Simulation summary

| Crystal | System | Functional | Remark | As 3d binding energy shift relative to defect-free bulk in the initial-state approximation (single atom 0.0 Å from the defect centre) [eV] | As 3d BE(defective) − BE(pristine), initial state only, 3-atom mean for the lower-valued of 2 kinds of site at 2.6 Å from the defect centre [eV] | Initial-state ΔEB(As 3d) w.r.t. perfect crystal (one atom at r = 2.6 Å from defect center, higher-valued of 2 site types at this r) [eV] |
|---|---|---|---|---|---|---|
| ZB gallium arsenide | As-on-Ga antisite defect (AsGa), in the q = 0 charge state | r2SCAN meta-GGA | such values missed their lab check; one k-point can split like atoms by about 0.3 eV | 0.89 | 0.05 | 0.21 |